Simulation summary

Crystal; Symmetry; System; Method; Remark; Result; measured
BaAl2H2; P-3m1; -; DFT-PBEsol; without LO-TO splitting; top zone-centre optical mode 1379 1/cm; -
Ru2Ge3; P-4c2; (001) in-plane biaxial strain of +3%, no out-of-plane cell relaxation; DFT-HSE06; -; theoretical band-gap energy 0.7 eV; unstrained Ru2Ge3 (tetragonal (high-temperature), P-4c2): band gap 0.34 eV (high-temperature phase, from resistivity, resistivity vs temperature)
Ge4Se3S; Pm; -; r2SCAN+rVV10; -; volume per atom 23 Å³/atom; -
InGaZnO4 (indium gallium zinc oxide); R3m; 8 GPa; DFT-r2SCAN; -; volume per atom 11 Å³/atom; -
LaBi2O4Br; P4/mmm; constrained to the YBi2O4Br lattice; PBE0-1/3+SOC; -; theoretical minimum direct energy gap 3.964 eV; -
ordered SnS1.5Se0.5; Ima2; (001) in-plane biaxial strain of -3%, no out-of-plane cell relaxation; DFT-r2SCAN; -; "⟨dNN⟩ 2.569 Å; shortest S–neighbor distance in the first coordination shell 2.550 Å; maximum distance from S to its first-shell neighbors 2.580 Å"; -
Li2BeZnSb2; P-4m2; -; SOGGA; -; lowest Γ-point phonon frequency excluding acoustic modes (imaginary reported as negative) 54.05 1/cm; -
Y3RuAl3Sn2; P-62m; constrained to the Sc3RuAl3Sn2 lattice; HISS; -; theoretical band-gap energy 0.0 eV; -
BeZn3Se4; I-42m; -; DFT-PBEsol; -; formation energy per atom -0.7 eV/atom; -
ordered Cs0.5Li0.5I; Immm; -; PET-OMat-S (machine-learned potential); -; formation energy per atom -1.5 eV/atom; -
CsRbAg2Se2; P4mm; constrained to the CsRbNa2Se2 lattice; DFT-HSE06; -; theoretical minimum direct energy gap 1.517 eV; -
cubic distrontium silicide; -; -; PET-OMAD-S (machine-learned potential); -; "aggregate compressional wave velocity VP 3.775 km s⁻¹; S-wave velocity of the polycrystalline material 2.096 km s⁻¹; Debye temperature from elastic constants 211.5 K"; -
Fr2KLaI6; Fm-3m; -; PET-MAD-S 1.6 (machine-learned potential); -; volume per atom 55 Å³/atom; -
Fr2Rb4IBr5; C2/m; -; DFT-PBEsol; -; CBM effective mass 0.35 m_e; -
Ti2ZnN; Cmcm; -; RPA@r2SCAN; -; formation energy per atom -1.1 eV/atom; -
HfV2WO10; P4; -; mBEEF; doubtful; CBM effective mass 1.06 m_e; -